Simulation summary

According to PW91, L12 ZrRh3 in Pm-3m has a ΔHf of -0.70 eV/atom.
According to DFT-PBE, rhombohedral Ti₂Hf₂C₃N in R3m, no. 160 has a N(E) within ~0.2 eV of EF of 0.185 states/eV per atom.